Calculated properties

Crystal  Method  Remark  Result
Pca21 ZrO2(100) on Pbca HfO2(010)  r²SCAN+rVV10 with HSE06 band edges  -  VBO (ZrO₂ − HfO₂) 0.331 eV; CBO (ZrO₂ − HfO₂) -0.178 eV
Ag(111) on N-ended Ta2N(0001) (ε-Fe2N structure)  r²SCAN+rVV10  -  work of separation (WoS) 1.33 J/m^2; W_adh (upper limit 2 × metal surface energy) 1.33 J/m^2; contact angle θ 85.6 °; interlayer distance at the interface 1.99 Å
AlTc/amorphous HfO₂  r²SCAN with HSE06 band edges  a learned potential made the glass; doubtful  p-type Schottky barrier 4.15 eV
Ni (100) on an InTaO₄ (111̄) substrate  r²SCAN+rVV10  -  shortest interatomic distance across the interface 1.91 Å; interface dipole Δ 0.156 eV